gaseous SiH2(thf), name: dihydrido(tetrahydrofuran)silicon by binary-encounter-Bethe (BEB) theory on Hartree-Fock orbitals with an ωB97M-V threshold (remark: not checked against measurements) -> total ionization cross section at an incident electron energy of 8 eV 0.273 Å², total ionization cross section at an incident electron energy of 10 eV 1.18 Å², total ionization cross section at an incident electron energy of 12 eV 2.06 Å², total ionization cross section at an incident electron energy of 15 eV 3.56 Å², total ionization cross section at an incident electron energy of 20 eV 6.64 Å², total ionization cross section at an incident electron energy of 30 eV 11.3 Å²
orthorhombic Cu4Hf3Si4 (Immm), r2SCAN structure, axes a < b < c by PBEsol + Boltzmann transport with a constant mean free path (remark: not checked against measurements) -> transverse orbital magnetoresistance ratio averaged over three axes for field times mean free path of 100 T nm 1.7 %, transverse orbital magnetoresistance ratio averaged over three axes for field times mean free path of 1000 T nm 47 %, orbital Δρ_∥/ρ_0 averaged over three axes at Bℓ = 100 T·nm 0.92 %, orbital Δρ_∥/ρ_0 averaged over three axes at Bℓ = 1000 T·nm 19 %
cubic C (Fd-3m), C primary knock-on atom (PKA), bonded to 4 C, 184-atom cell at 0 K, kicked about 3° off [-1-1-1], 69° from pointing at a bonded neighbour, on a line that passes 0.2 Å from the C atom 4.6 Å ahead by r2SCAN molecular dynamics (remark: not checked against measurements; run without spin, though a magnetic state lies lower) -> E_stored (relaxed defects, E_PKA = 32.6 eV) 18.31 eV
gas-phase dissociation BMe2Br⁻ → BMeBr⁻ + CH3 by ωB97M-V//ωB97X-D3(BJ) (remark: not checked against measurements; the ion is at best metastable) -> 0 K dissociation energy 3.38 eV
TaN (P-6m2), free-standing 0.75 nm diameter [2-1-10] nanowire, 12 atoms per repeat, as Ta6N6, 300 K, current along the wire by PBEsol on rescaled r2SCAN geometries (remark: not checked against measurements; functionals differ widely on its moments) -> ballistic conductance for a Fermi level shift of -0.2 eV 4.63 G₀, ballistic conductance for a Fermi level shift of -0.1 eV 3.55 G₀, ballistic conductance for a Fermi level shift of +0.1 eV 5.56 G₀, ballistic conductance for a Fermi level shift of +0.2 eV 5.30 G₀
α-quartz O2Si (P3221), As in an interstitial position (As_i) by r²SCAN (remark: the spin is unsure; a lower state may be missing) -> number of unpaired spins in charge state +3 0.0, number of unpaired spins in charge state +2 1, number of unpaired spins in charge state 0 1, number of unpaired spins in charge state -1 0.0, number of unpaired spins in charge state -2 1, number of unpaired spins in charge state -3 0.0
cubic RhSi (P213), free-standing (111) slab, 0.81 nm thick,, 12 atomic layers, unlike faces with the top one Rh-terminated and cut 0.81 Å above the next Si layer, 300 K, current along [10-1] by PBEsol + non-self-consistent spin-orbit coupling on rescaled r2SCAN geometries (remark: not checked against measurements; very sensitive to the Fermi level) -> Sharvin conductance per unit width with E_F shifted by -0.2 eV 2.64 G₀/nm, Sharvin conductance per unit width with E_F shifted by -0.1 eV 3.55 G₀/nm, Sharvin conductance per unit width with E_F shifted by +0.1 eV 1.15 G₀/nm, Sharvin conductance per unit width with E_F shifted by +0.2 eV 0.120 G₀/nm
orthorhombic Si2Ti (Fddd), Fe_i migration, axes a < b < c by PBEsol on r2SCAN geometries -> m_Fe at the TS 0.65 Bohr magnetons
Mo(N(CH3)2)4(NH3) adsorbed on Mo/N-terminated β-Mo2N(001) by rev-vdW-DF2 (remark: some starts fell apart, so it may be short-lived) -> shortest Mo_ads–Mo_surf distance 2.91 Å, d_min(N–Mo), adsorbate N to surface Mo 2.17 Å, longest intra-adsorbate Mo-N bond length 2.55 Å, longest intra-adsorbate C-N bond length 1.48 Å
a-InGaO (In:Ga = 1:1), In atom (bonded to 5 O; to 6 O without the defect; 3.92 Å from the defect) at an O vacancy (charge +2; the missing O was bonded to 1 In and 2 Ga; nearest metals In at 2.1 Å, Ga at 2.2 Å, Ga at 2.3 Å, Ga at 2.7 Å and Ga at 3.2 Å) by r²SCAN (remark: such values missed their lab check, which had only other elements; a learned potential made the glass; includes a lasting rearrangement of the glass) -> QCC C_Q for In-115 -210 MHz, asymmetry parameter η of the electric field gradient tensor 0.68
c-[CCCH2CH2CCHCH2CH]* + O* → c-[CCCH2CH2CCCH2CH]* + OH* on Rh(211) by harmonic transition-state theory on optB88-vdW//rev-vdW-DF2 (remark: the same calculation in rev-vdW-DF2 missed its lab check on barriers) -> base-10 logarithm of the per-site forward rate constant in s⁻¹ at 200 °C and unit coverages -0.8, base-10 logarithm of the per-site forward rate constant in s⁻¹ at 300 °C and unit coverages 1.6, base-10 logarithm of the per-site forward rate constant in s⁻¹ at 400 °C and unit coverages 3.3, log10 of the backward rate constant in site⁻¹ s⁻¹ at 300 °C and unit coverages -4.6
gas-phase formation of CuCl and SiH2ClI from CuI and SiH2Cl2 via ligand exchange by ωB97M-V//ωB97X-D3(BJ) (remark: not checked against measurements) -> molar reaction enthalpy Δ_rH at T = 298 K 59.9 kJ mol⁻¹, Gibbs free energy of the products relative to the reactants at 100 °C and 1 bar 57.2 kJ mol⁻¹, Gibbs free energy of the products relative to the reactants at 200 °C and 1 bar 56.5 kJ mol⁻¹, Gibbs free energy of the products relative to the reactants at 300 °C and 1 bar 55.8 kJ mol⁻¹, Gibbs free energy of the products relative to the reactants at 400 °C and 1 bar 55.1 kJ mol⁻¹
a-Si3N4 with 4.3 NH2/nm² and 4.3 NH/nm², bis(ethylcyclopentadienyl)ruthenium adsorbed on a full inhibitor layer of pivalic acid (bound by tBuCOOH + NH2* → C5H9O2* + NH3; 3.4 per nm²), 1.16 nm² cell by HSE06-D3(BJ)//r2SCAN+rVV10 (remark: not checked against measurements; one patch of a glass that a learned potential made; the slab has a lower form) -> molecular E_ads, negative for exothermic adsorption -0.64 eV
gaseous [Cd(OtBu)2]2 by PBE0-D3(BJ) -> shortest Cd-O bond length (center to ligand) 2.000 Å, longest Cd–O distance from central atom to ligand 2.210 Å, IAO partial charge of the central Cd atom 1.43 e, atoms-in-molecules (AIM) charge of the central Cd atom 1.23 e, r(M···M) between the two central atoms 3.306 Å
fcc Ir(111) with 7.8 N atoms per nm², deposited at random and annealed, mean of 2 samples, 102 Å² surface cell by r2SCAN + Boltzmann transport (remark: this method missed its lab check) -> diffuse scattering fraction 1 - p (0 for specular scattering) 0.839, (ρ − ρ_bulk)·d per surface of a thick film 4.92 μΩ cm nm
O vacancy near the amorphous HfO2/amorphous In3GaZn2O8 interface, 2.0 Å into the amorphous HfO2 from interface 1, at a site bonded to 2 Hf + 1 Zn by HSE (remark: one site in one model; one charge is only metastable; not converged with the cell's size; a lower structure may be missing; this method missed its lab check) -> E_t − E_v (+2/0), a-In3GaZn2O8 2.65 eV, E_C − E_t (+2/0, a-In3GaZn2O8) -0.39 eV, E_t − E_v (+2/0), a-HfO2 3.09 eV, E_C − E_t (+2/0, a-HfO2) 2.46 eV
antipolar orthorhombic (Pbca) ZrO2 with Ca on 3.12% of the cation sites and compensating vacancies on 1.56% of the O sites, stress-free, one quasi-random Zr31CaO63 cell by GGA-PBEsol (remark: not checked against measurements) -> smallest of the three pseudocubic lattice parameters 5.026 Å, pseudocubic lattice parameter b_pc, with a_pc ≤ b_pc ≤ c_pc 5.093 Å, longest pseudocubic lattice parameter 5.252 Å
aqueous-phase [Bi(C3H4N2)(OH)(H2O)4]2+, pentagonal pyramidal, singlet, ligand bound by 1 ring N, protonated at ring N; ligand, in any protonation state: pyrazole by ωB97M-V/SMD//B3LYP-D4 with 12 explicit outer waters -> net intrinsic atomic orbital charge of the outer-sphere water molecules 0.46 e
the aqueous cleavage of the Si-O bond of Si(C2H5)(OH)2-OSiH3 (a cluster model of a low-k film or a silane's monolayer) by water, 3 further explicit waters, in pure water, associative path by LC-ωPBE-D3(BJ)/SMD//B3LYP-D4 (remark: this method missed its lab check; in ωB97M-V/SMD it lies below a neighboring minimum, so is no barrier from that side) -> Gibbs free energy of the first transition state (Si-O bond formation and 2 H transfers) relative to the separated reactants at 25 °C 105.0 kJ mol⁻¹, Gibbs free energy of TS2 (Si–O bond cleavage with H transfer) relative to the separated reactants at 25 °C 107.0 kJ mol⁻¹
freestanding (111)-oriented ZrO2 thin film 5 cation layers thick, cut from the ferroelectric orthorhombic Pca2_1 phase, polar axis c, with 3 H2O taken up on each face per 46 Å² cell by one-shot HSE06 on r2SCAN+rVV10 orbitals and geometries (remark: not checked against measurements; includes the effect of the field from its faces' net charge) -> surface excess energy per unit area relative to the parent crystal and gaseous H2O at 0 K, averaged over both sides 0.094 J/m², relative energy (references: bulk monoclinic P21/c and free H2O, 0 K) 89.3 meV per cation
amorphous In-Ga-Zn oxide (In:Ga:Zn = 2:2:1), O atom (bonded to 1 In, 1 Ga and 2 Zn at 1.96 to 2.14 Å), defect-free, quenched sample 5 by LAK on r2SCAN geometries (remark: such values missed their lab check; a learned potential made the glass) -> ¹⁷O QCC (C_Q) 3.00 MHz
4H-CSi (P63mc), Ti in an interstitial position (Ti_i), 4H polytype, charge 0, spin 1, about Cs symmetry, nucleus: Ti with 6 C at 2.13 to 2.36 Å and 6 Si at 2.20 to 2.46 Å, part of the defect and with the most spin by DD-PBE0 on HSE06 geometries (remark: not checked against measurements; the ground state is unsure) -> ⁴⁷Ti quadrupolar coupling constant 17.1 MHz
reaction Ru(cymene)(chd)* → Ru(cyclo[C(CH(CH3)2)CHCHC(CH2)CHCH])(chd)* + H* on Ru(0001) precovered with 10.1 H per nm², 1.59 nm² cell, chd: 1,3-cyclohexadiene, cymene: p-cymene by harmonic transition-state theory on rev-vdW-DF2 (remark: this method missed its lab check on clean surfaces' barriers; the search may have missed a lower arrangement of the layer; may be too fast, as any rise to the separated fragments isn't counted) -> log10 of the forward rate coefficient in s⁻¹ at 200 °C 10.1, log10 of the forward rate coefficient in s⁻¹ at 300 °C 10.6, log10 of the forward rate coefficient in s⁻¹ at 400 °C 11.0
(110)-oriented TiO2/SnO2 superlattice in the rutile structure, 1 and 1 cation planes in turn, stress-free by DFT-LDA (remark: not checked against measurements) -> E − [0.5 E(rutile TiO2) + 0.5 E(rutile SnO2)] 102.6 meV per formula unit
surface step CH3CH(CH3)O* + NH3* → CH3CH(CH3)OH* + NH2* on the N/Ti-terminated (100) face of TiN by harmonic transition-state theory on rev-vdW-DF2 (remark: this method missed its lab check on barriers; the saddle has no imaginary mode on a rigid slab; a lower minimum than the products' lies just after the saddle) -> log10 of the backward rate constant in site⁻¹ s⁻¹ at 300 °C and unit coverages 13.1
hydroxyl-terminated bixbyite In2O3(111) with 3.4 bridging OH groups per square nanometer, band of the symmetric C-H stretch of CH3 bonded to Si (3 modes per cell) at the reacting site after the step O-H* + SiMe3(NMe2) → O-SiMe3* + HNMe2, 1.8 nm² cell by rev-vdW-DF2 (remark: not checked against measurements; the product may have lower forms) -> integrated IR absorption intensity per cell, polarised along the surface normal 3.2 km/mol
adsorbed layer of SiH3 on Si-terminated NbSi2(10-12), 1.53 nm² cell by r2SCAN+rVV10//rev-vdW-DF2 (remark: not checked against measurements; the surface itself rearranges; at best metastable in rev-vdW-DF2) -> mean energy of formation per adsorbate from SiH4(g) and H2(g) at 8.5 per nm² -0.43 eV
the gas-phase protolysis Cu(iPr-amd) + HI → CuI + HiPr-amd, HiPr-amd: N,N'-diisopropylacetamidine, iPr-amd: N,N'-diisopropylacetamidinate by PW6B95-D3(BJ)//ωB97X-D3(BJ) (remark: the same calculation in ωB97M-V missed its lab check on transition metals' reaction enthalpies) -> molar reaction enthalpy Δ_rH at T = 298 K -114.7 kJ mol⁻¹
ligand substitution in aqueous medium according to [Cu(H2O)4]⁺ + C7H5N2⁻ → [Cu(C7H6N2)(OH)] + 3 H2O, ligand, in any protonation state: benzimidazole by PBE0-D3(BJ)/SMD//B3LYP-D4 with 12 explicit outer waters (remark: the same calculation in ωB97M-V/SMD missed its lab check; the method's mean absolute error on like measurements is 2.2 log units) -> binding constant expressed as log10 K at 25 °C 9.6
isolated Co⁰–Cs⁰ atom pair, lowest electronic state found, relative to the separate atoms by scalar-relativistic Hartree-Fock (remark: not checked against measurements) -> potential energy of interaction with the atoms 0.7 Å apart 699.3 eV, potential energy of interaction with the atoms 0.8 Å apart 427.9 eV, potential energy of interaction with the atoms 0.9 Å apart 261.3 eV, potential energy of interaction with the atoms 1 Å apart 162.2 eV, potential energy of interaction with the atoms 1.1 Å apart 103.6 eV, potential energy of interaction with the atoms 1.2 Å apart 68.17 eV
orthorhombic HfO2 (Pca21), Ta_i migration, path: the lowest for long-range travel along one line, charge +2 by r²SCAN (remark: depends on the cell's size; not checked against measurements) -> migration barrier 2.36 eV
Al(CH3)2Cl_ads → Al(CH3)2_ads + Cl_ads on aluminum-terminated Al3Ta(110) by harmonic transition-state theory on rev-vdW-DF2 (remark: this method missed its lab check on barriers; the saddle is mainly another motion than the bond's breaking) -> log10 of the forward rate coefficient in s⁻¹ at 200 °C 7.0, log10 of the forward rate coefficient in s⁻¹ at 300 °C 8.0, log10 of the forward rate coefficient in s⁻¹ at 400 °C 8.8, log10 of the backward rate constant in site⁻¹ s⁻¹ at 300 °C and unit coverages 10.9, log10 of the reaction probability per gas-surface collision at 300 °C 0.0